DFT results

According to rev-vdW-DF2, As2 Ga1 Na1 Rb2 (Pccm, no. 49) has an E_f of -0.53 eV/atom.
At the r²SCAN+rVV10 level, Br1 La1 Se1 (Pbca, no. 61) shows a cell volume per atom of 31.4 Å^3/atom.
According to DFT (r2SCAN), La1 Tl1 (Cmcm, no. 63) (no spin) has an E_f of -0.53 eV/atom.
At the DFT (r2SCAN) level, Ag3 Cu1 F6 (Fm-3m, no. 225) shows a ρ of 5.99 g/cc and an atomisation energy per atom of 3.14 eV/atom.
According to DFT (r2SCAN), Co1 Mn2 Pt4 (P2/m, no. 10) has a largest atom-resolved magnetic moment of 4.04 μB, a net magnetization of 0.00 T, an absolute value of the spin polarization at EF of 0.0 % and a magnetic energy difference ΔE = E_other − EFM (lowest-energy other order) of -55 meV per magnetic atom.
At the hybrid DFT (HSE06) level, Ba3Dy2O6 (R-3c) (remark: 4f moments left out) shows a total magnetic moment per atom of 0.00 μB per atom.
At the DFT (r2SCAN) level, Mn2CoSnN (P4/mmm) shows a cell volume per atom of 13.0 Å^3/atom.
At the DFT (r2SCAN) level, V4Os2BeAl (Pm) shows an E_f of -0.36 eV/atom.
According to r²SCAN+rVV10, Lu3H2O3F (Imm2) has a ρ of 9.47 g/cc, an energy relative to the most stable decomposition products of 22 meV atom⁻¹ and an atomisation energy per atom of 6.15 eV/atom.
According to DFT (r2SCAN), Li3Fe5O8 (P1) has an E_f of -1.76 eV/atom.
At the DFT (r2SCAN) level, Co1 Si1 Sr1 (P4/nmm, no. 129) shows a total magnetic moment per atom of 0.00 μB per atom.
At the DFT (PBE) level, Cs5CuSe3 (R3m) shows a ρ of 3.62 g/cc and an atomisation energy per atom of 2.61 eV/atom.
According to DFT (r2SCAN), Bi1 Zr1 (P63/mmc, no. 194) has a total magnetic moment per atom of 0.00 μB per atom.
According to r²SCAN+U+rVV10, MnWI5 (Ama2) has a total magnetic moment per atom of 0.00 μB per atom.
According to r²SCAN+rVV10, Cl1 F3 Ti1 (C2/m, no. 12) has a B0 of 23 GPa.
According to PBEsol+DMFT at 600 K, paramagnetic, Ag1 I4 Mn1 Na1 (I-4, no. 82) has a highest DMFT-calculated instantaneous local moment along the quantization axis of 4.85 μB, a largest long-lived local moment along one axis in paramagnetic DMFT of 4.8 μB and a paramagnetic DFT+DMFT gap of 3.3 eV.
According to DFT (r2SCAN), Au1 Ga1 Y1 (P63/mmc, no. 194) has a ρ of 9.46 g/cc, an atomisation energy per atom of 4.35 eV/atom and a density of states at the Fermi energy of 0.404 per eV per atom.
At the HSE06+D3 level, bismuth(III) fluoride (R-3, no. 148) shows a total magnetic moment per atom of 0.00 μB per atom.
According to r²SCAN+rVV10, Mg1 Mn4 Te5 (Cmcm, no. 63) has a ρ of 5.98 g/cc and an atomisation energy per atom of 3.46 eV/atom.
According to rev-vdW-DF2, BaTe2 (I4/mcm) has a calculated band gap of 0.37 eV.
According to r²SCAN+rVV10, H30Si14C6O25 (R-3, no. 148) has a total magnetic moment per atom of 0.00 μB per atom.
At the DFT (PBE) level, Ga1 Gd1 O6 Te1 (P-31c, no. 163) shows an E_f of -1.98 eV/atom.
At the DFT (PBE) level, Li5 N2 Ni1 (P-3m1, no. 164) shows a cell volume per atom of 11.0 Å^3/atom.
At the r²SCAN+U level, Br1 Cr1 I4 Rb2 (I4mm, no. 107) shows an E_f of -1.17 eV/atom.